First-principles data

[r2SCAN+D3(BJ)] TaWS2Te2 in P3m1, -3.6% biaxial strain in the (0001) plane, other dimensions held: strain energy per atom = 28.73 meV per atom, half-trace of the in-plane stress tensor (compression negative) = -6.063 GPa
[RPA@r2SCAN] rhombohedral AgMg2O6Br in R3: formation energy from the elements = -0.8 eV atom⁻¹
[HSE] rhombohedral TlInF6 in R-3: calculated electronic band gap = 4.6 eV
[PET-OMat-S+D3(BJ) (machine-learned potential)] monoclinic C2H12F6N6Ti in C2/m, at a pressure of 2 GPa: mean atomic volume = 9 A^3/atom
[WC] tetragonal Ga3PAs2 in I-4m2: calculated Eg (direct) = 0.725 eV
[PET-MAD-S 1.6 (machine-learned potential)] orthorhombic AlAgRu3Ta3 in Pmm2: mean atomic volume = 16 A^3/atom
[HSE] monoclinic HfCu2Cs2Se4 in C2: calculated electronic band gap = 1.0 eV
[r2SCAN+D3(BJ)] rhombohedral Nb2CSe2 in R-3m: mean atomic volume = 17 A^3/atom
[HSE] rhombohedral OsCsF6 in R-3m, uniaxially strained by -0.5% along [1-100]: unit-cell parameter a = 8.096 angstrom, cell length c = 8.223 angstrom, volumetric mass density = 4.649 g/cc, mean nearest-neighbour distance = 2.049 angstrom, minimum first-shell distance around Os = 1.892 angstrom, longest Os–X distance (X = first-shell neighbor) = 1.893 angstrom
[GGA-PBEsol] Fe5CoRh2 in P4/mmm: volumetric mass density = 9.308 g/cc, mean nearest-neighbour distance = 2.491 angstrom, unit-cell parameter a = 5.789 angstrom, cell length c = 5.791 angstrom
[AM05] hexagonal InP in P63/mmc: D(E) averaged from about 0.2 eV below to about 0.2 eV above EF = 0.356 states/eV per atom, mean Fermi speed = 6.580 10⁵ m/s
[r²SCAN] orthorhombic AlGa3NP3 in Pmm2: formation energy from the elements = -0.5 eV atom⁻¹
[LDA] cubic SnCuSb in F-43m: vL (polycrystal) = 3.612 km s⁻¹, vt (polycrystal) = 1.413 km s⁻¹, Debye temperature from elastic constants = 170.8 K
[r²SCAN] tetragonal ZrBi2Ag2O4Se2 in I4/mmm, biaxially strained by -1.5% in the (001) plane: electron effective mass = 0.26 m_e
[PET-OMat-S (machine-learned potential)] hexagonal PtMn3Nb2 in P63/mmc: wavenumber of the lowest-lying optical phonon at the Brillouin zone centre (negative if imaginary) = 74.17 cm^-1
[optPBE-vdW] tetragonal Pd2Rh2Co in I4/mmm: calculated electronic band gap = 0.0 eV